{"compound": "HfZnP", "space_group": "P2_1/m, no. 11", "method": "r2SCAN+rVV10", "formation energy [eV per atom]": -0.91}
{"compound": "Li3Fe(O2)3", "space_group": "P6_322, no. 182", "method": "r2SCAN+U", "formation energy [eV per atom]": -1.15}
{"compound": "YFeC", "space_group": "P4_2/mmc, no. 131", "method": "GGA-PBEsol", "formation energy [eV per atom]": -0.24}
{"compound": "spinel Ni2CoO4", "space_group": "Fd-3m", "method": "r2SCAN+U", "formation energy [eV per atom]": -1.13}
{"compound": "TaGaC", "space_group": "Pma2, no. 28", "method": "r²SCAN", "formation energy [eV per atom]": -0.41}
{"compound": "BiP2O6F", "space_group": "P-1, no. 2", "method": "r2SCAN+rVV10", "formation energy [eV per atom]": -2.27}
{"compound": "ZrTcO4", "space_group": "I-4m2", "method": "r²SCAN", "formation energy [eV per atom]": -2.58}
{"compound": "Be3Sb2P4", "space_group": "P-3m1, no. 164", "method": "r2SCAN+rVV10", "formation energy [eV per atom]": -0.09}
{"compound": "Ag3ScGeO5", "space_group": "Cm, no. 8", "system": "without spin polarization", "method": "r²SCAN", "formation energy [eV per atom]": -1.57}
{"compound": "YPtTiTe5", "space_group": "P2_1/m, no. 11", "method": "r2SCAN+rVV10", "formation energy [eV per atom]": -0.90}
{"compound": "TiIn2C", "space_group": "P4/nmm", "method": "r²SCAN", "formation energy [eV per atom]": -0.47}
{"compound": "Cu2MgGeSe4", "space_group": "Pmn2_1, no. 31", "method": "r2SCAN+rVV10", "formation energy [eV per atom]": -0.56}
{"compound": "In2SnO4", "space_group": "I4/mmm", "method": "r2SCAN+rVV10", "formation energy [eV per atom]": -1.65}
{"compound": "Ti3RuGa2Ge3", "space_group": "P1, no. 1", "method": "r²SCAN", "formation energy [eV per atom]": -0.54}
{"compound": "Ag2CdGeO4", "space_group": "I-4, no. 82", "method": "r²SCAN", "formation energy [eV per atom]": -1.03}
{"compound": "Pt2Au2IrO5", "space_group": "P42/mmc", "method": "r²SCAN", "formation energy [eV per atom]": -0.19}
{"compound": "bismuthinite (Bi2S3)", "space_group": "Pnma", "system": "no spin", "method": "r2SCAN+rVV10", "formation energy [eV per atom]": -0.44, "experiment": "Bi2S3 (Pnma): formation enthalpy = -143 kJ/mol (298 K)"}
{"compound": "Zr3O", "space_group": "Cccm, no. 66", "method": "r²SCAN", "formation energy [eV per atom]": -1.51}
{"compound": "Ga5C", "space_group": "Aem2", "method": "r²SCAN", "formation energy [eV per atom]": 0.03}
{"compound": "FeVO4", "space_group": "P-42_1m, no. 113", "method": "r2SCAN+U", "formation energy [eV per atom]": -1.99, "experiment": "FeVO4 (P-1): formation enthalpy = -277.72 kcal/mol (298 K)"}
{"compound": "WRh3As5", "space_group": "P21", "method": "r2SCAN+rVV10", "formation energy [eV per atom]": -0.41}
{"compound": "FeTiAsSe2", "space_group": "C2/m", "method": "r2SCAN+rVV10", "formation energy [eV per atom]": -0.68}
{"compound": "VCrGe2", "space_group": "Pbam, no. 55", "method": "r²SCAN", "formation energy [eV per atom]": -0.08}
{"compound": "Ti2FeAl", "space_group": "Fm-3m, no. 225", "method": "GGA-PBEsol", "formation energy [eV per atom]": -0.26}
{"compound": "CeMnNi4", "space_group": "F-43m", "method": "r²SCAN", "formation energy [eV per atom]": -0.31}
{"compound": "Bi2O3", "space_group": "Pnma, no. 62", "system": "without spin polarization", "method": "r²SCAN", "formation energy [eV per atom]": -1.25, "experiment": "Bi2O3 (P21/c): formation enthalpy = -137.8 kcal/mol"}
{"compound": "Cr2SnBi4", "space_group": "P-1, no. 2", "method": "r2SCAN+rVV10", "formation energy [eV per atom]": 0.08}
{"compound": "Sr2La3Cr2Ti2N10", "space_group": "I4/mmm, no. 139", "method": "r²SCAN", "formation energy [eV per atom]": -1.36}
{"compound": "Mn3Fe3Si2B", "space_group": "P-62m, no. 189", "method": "r²SCAN", "formation energy [eV per atom]": -0.32}
{"compound": "TiCrSn4", "space_group": "F222, no. 22", "method": "r²SCAN", "formation energy [eV per atom]": -0.03}
{"compound": "CrHfNSe2", "space_group": "P3, no. 143", "method": "r2SCAN+rVV10", "formation energy [eV per atom]": -1.36}
{"compound": "Sc2ZrTe5", "space_group": "C2/m, no. 12", "system": "without spin polarization", "method": "r2SCAN+rVV10", "formation energy [eV per atom]": -1.27}